Simulation summary

Crystal	Space group	Case	Functional	Result
La₂Pd₃ZnGe₄	No. 21	In substituting for Ge (site 2 of 3), 1 of 12 replaced	GGA-PBEsol	density of states within about 0.4 eV of the Fermi level 0.425 states/eV per atom
Pd₂Co₂Ni₂SiGe₂	No. 6	-	SOGGA	formation energy -0.43 eV per atom
SrPdF₄	No. 140	Pb substituting for Sr, 1 of 4 replaced	r²SCAN	lattice constant a 5.844 Å; lattice constant c 10.71 Å; mean distance from the doped site to its 8 nearest neighbours 2.539 Å; change in volume per atom 0.875 %
Pt₄Ag	No. 12	(001) facet, film 6.0 angstroms in thickness	r²SCAN	density of states within about 0.2 eV of the Fermi level 1.400 states/eV per atom